First-principles data

| Compound | Case | Theory | Remark | Hf 4f7/2 BE shift from the substrate signal [eV] | Initial-state contribution to the Hf 4f7/2 core-level shift relative to the substrate peak [eV] | Hf 4f7/2 final-state shift vs. the substrate line [eV] |
|---|---|---|---|---|---|---|
| am-HfO2 with a surface F concentration of 6.7 at./nm² | surface Hf atom (bonded to 3 O and 2 F, and to F of the adsorbate; 3.4 Å below the adsorbate-free surface's top heavy atom) beside reacted NF3 (split into NO (with O from the slab, with no bond to the surface) and 3 × F (on Hf)), θ = 0.84 nm⁻² | r²SCAN ΔSCF on r²SCAN+rVV10 geometries | its lab check passed, but had no case like this; one small patch, and a learned potential made the glass; the surface is metastable, as it has a lower form; other products may be lower; less sure for a transition metal in a compound | 1.16 | 0.90 | 0.26 |